First-principles data

[r²SCAN] amorphous InGaZnO4 of low density (4.75 g/cm³), O atom (bonded to 1 In, 1 Ga and 1 Zn; 2.46 Å from the defect) at an O vacancy holding two H (charge +2; as one H on metal and a hydroxyl; the missing O was bonded to 2 In, 1 Ga and 1 Zn; nearest metals Ga at 1.9 Å, In at 2.2 Å, In at 2.6 Å, Zn at 2.6 Å and Zn at 3.5 Å) (remark: not checked against measurements; a learned potential made the glass; without the cell's charged background, about 0.2 eV higher per unit of positive charge; with the core hole its sign may differ): initial-state O 1s binding-energy shift (relative to its element's mean in the defect-free film) = 0.01 eV, initial-state O 1s binding-energy shift (relative to the same atom without the defect) = 0.43 eV